{"compound": "Co1 Fe1 Pt2", "space_group": "P4/mmm", "method": "r2SCAN+rVV10", "formation energy [eV/atom]": -0.23}
{"compound": "F8 Nb1 V1", "space_group": "Cmmm", "method": "r2SCAN+U", "calculated band gap [eV]": 0.92}
{"compound": "Cs1 S3 Sc1 Zn1", "space_group": "Cmcm", "method": "r2SCAN+rVV10", "net magnetic moment [μB/atom]": 0.00}
{"compound": "KRu2Si2", "space_group": "I4/mmm", "method": "PBE", "formation energy [eV/atom]": -0.24}